DFT results

compound  functional  remark  Ea along the proposed path (from separately adsorbed reactants) [eV]
reaction N(CH3)2* + HI* → HN(CH3)2* + I* on Mo(110)  RPBE//rev-vdW-DF2  probably too high; no saddle, as the path falls straight to the products  0.78